Simulation summary

| compound | symmetry | theory | E_form of a 5 nm particle from MLFF-relaxed slabs not re-relaxed in DFT [eV/atom] |
|---|---|---|---|
| monoclinic Tl2BiSbTe4 | P2/m | r2SCAN+rVV10, with faces that a learned potential relaxed and DFT didn't | -0.197 |